DFT-r2SCAN run on amorphous gallium-zinc oxide (2:1 Ga:Zn), O atom (bonded to 2 Ga and 1 Zn; 3.56 Å from the defect) at an O vacancy with one H 2.6 Å away (charge -1; as H on metal; the missing O was bonded to 3 Ga; the metals nearest to the vacant site are Ga at 1.4 Å, Ga at 1.6 Å, Ga at 2.2 Å, Ga at 3.4 Å and Zn at 3.4 Å) (remark: not checked against measurements; a learned potential made the glass; metals trap two of the electrons; without the cell's charged background, about 0.2 eV higher per unit of positive charge; with the core hole its sign may differ) finished: initial-state O 1s core-level binding energy shift relative to the O average in the defect-free film = -0.31 eV, initial-state O 1s core-level shift (CLS) from the same atom's binding energy in the pristine structure = 0.02 eV
r²SCAN on HSE06 geometries run on wurtzite GaN in P63mc, Ta on Ga's site, charge +1, spin 1/2, about Cs symmetry, nucleus: Ga with 4 N at 1.93 to 1.97 Å, 3.28 Å from the atom with the most spin, mean of 2 alike (remark: the isotropic part lacks core polarization; in a test radical the isotropic part was over 25% off the all-electron value) finished: isotropic hyperfine parameter a(⁶⁹Ga) = 49.5 MHz, dipolar hyperfine coupling T(⁶⁹Ga) (A∥ = A_iso + 2T) = 2.14 MHz
transition-state theory on rev-vdW-DF2 with r²SCAN+rVV10's prefactor run on isolated Sb adatom on Cl-terminated Si(100)-(2×1) (one Cl per dimer atom) (remark: the same calculation in r2SCAN+rVV10 missed its lab check on barriers; the adatom is metastable, as it's lower once it enters or rearranges the surface; the prefactor is assumed, and may be tenfold off; only a scale, as the barrier is under 3 kT) finished: hopping rate per path in the second easiest direction at 25 °C = 9.3e+10 s⁻¹, hopping rate per path in the second easiest direction at 100 °C = 1.3e+11 s⁻¹, hopping rate per path in the second easiest direction at 250 °C = 2e+11 s⁻¹, hopping rate per path in the second easiest direction at 400 °C = 2.5e+11 s⁻¹
r²SCAN+rVV10 with PBEsol's Born charges and ε∞ run on rock-salt MgO with 4 B for Mg and 2 Mg vacancies per 16 formula units, lowest arrangement found, stress-free, space group Cm, pseudocubic axes a ≤ b ≤ c, single domain at 0 K and fixed strain (remark: this method missed its lab check; the rock-salt cell is partly reconstructed; r2SCAN+rVV10 misses the rise in permittivity seen in real (Be,Mg)O films) finished: lowest principal static dielectric constant = 7.02, median eigenvalue of the static permittivity tensor ε_s = 7.52, static dielectric constant κ along the highest-permittivity principal axis = 7.65
LDA on r²SCAN+rVV10 geometries run on a shorted capacitor of polar (Pca21) HfO2 (001) between Ti(0001) electrodes, 8 cation planes thick, hcp Ti strained to fit the film, abrupt single-domain model, polarization counted from cubic fluorite (remark: not checked against measurements) finished: out-of-plane electric field in the film (negative when opposite to the polarization) = -1.0 MV/cm
DFT-r2SCAN run on zinc-blende InP in F-43m, O on P's site next to O on P's site, charge +2, C2v symmetry, local vibrational mode: the 4th highest of 6, shared by the defect's O and O (remark: the structure may be metastable in r2SCAN) finished: Δω_harm (¹⁶O → ¹⁸O at both defect O atoms) = -19.5 cm^-1
r²SCAN + one-dimensional multiphonon theory with HSE06 coupling run on 4H-SiC in P63mc, As on Si's site next to vanadium (V, which isn't a vacancy) on Si's site, on the hexagonal site of Si and the quasi-cubic site of Si, net spin 0 μB at charge +2 and 1 μB at charge +1 (remark: the pair isn't bound at some charges; other routes probably dominate; such values missed their lab check badly, and real capture can be far faster) finished: direct multiphonon hole capture cross-section at 300 K, charge state +1 = 2.4e-20 cm²
RPBE//rev-vdW-DF2 run on Cp adsorbed on Si-terminated PtSi(011) (axes b < a < c) precovered with 15.8 Si per nm², 1.58 nm² cell (remark: the same calculation in rev-vdW-DF2 missed its lab check on clean surfaces; the search may have missed a lower arrangement of the layer) finished: formation energy relative to CH4(g) and H2(g) = 6.25 eV, change in E_ads with respect to the pristine surface (positive = less strongly bound) = 0.05 eV